Calculated properties

| formula | symmetry | case | expt. | functional | remark | result |
|---|---|---|---|---|---|---|
| zinc-blende GaP | F-43m | - | a = 5.451 Å (zincblende, 300 K) | HSE06 (as a correction to r2SCAN forces) | - | lattice constant a 5.463 Å |
| (Mg, Ti)-codoped w-AlN with Mg on 8.33% and Ti on 8.33% of cation sites | - | (0001) film, equibiaxial strain +3%, one SQS realization, cell contents Al<sub>40</sub>Mg<sub>4</sub>Ti<sub>4</sub>N<sub>48</sub> | - | DFT (LDA) | not checked against measurements | lattice constant a 3.225 Å; lattice constant c 4.800 Å |